Crystal  Symmetry  Theory  Formation energy [eV per atom]
SnGa4Se7  Pc  vdW-DF-cx  -0.54